Computed values

r2SCAN run on Cu2SiSe2S [No. 36] finished: formation energy = -0.41 eV/atom